Calculated properties

With AM05, we obtain for an indium dopant on a germanium site (In_Ge) (6-fold site) in SrGe2O5 (space group C2/c) (1/8 substitution) a total magnetization of the cell of 1 μ_B and a maximum spin magnetic moment on a single atom of 0.217 μ_B. With MVS, we obtain for a manganese dopant on a tin site (Mn_Sn) in columbite-type tin dioxide (doped with 25% manganese) a total magnetization of the cell of 3 μ_B and a maximum spin magnetic moment on a single atom of 2.995 μ_B. With DFT-r2SCAN, we obtain for Cl substituting for S (next to 4 Mg) in Mg3Cd3S2Se4 (space group P3m1) (1 in 8) (remark: doubtful: the moment doesn't fit the electron count, so bands are partly filled on this k-mesh) a total magnetization of the cell of 0.529 μ_B and a maximum spin magnetic moment on a single atom of 0.018 μ_B. Calculations on a niobium dopant on a calcium site (Nb_Ca) in brownmillerite-type dicalcium aluminate (1/8 substitution) with DFT-r2SCAN yield a total magnetization of the cell of 3 μ_B.